Compound & Space group & System & Functional & Result \\
\hline
HfMoNbN₃ & Imm2, no. 44 & - & PET-OMat-S (machine-learned potential) & volume per atom 11.1 Å^3/atom \\
MgNiV₄O₈ & Cc, no. 9 & - & DFT (r2SCAN) & maximum atom-resolved spin moment 1.800 Bohr magnetons \\
delafossite CuAlO₂ & R3̄m, no. 166 & +2.4% (0001) biaxial strain, out-of-plane dimension fixed & DFT-PBEsol & calculated lowest direct bandgap 2.564 eV \\
ScSi2VO8 & I-4m2 & - & DFT-PBE & harmonic average of the effective mass of holes over crystal directions 2.283 m_0 \\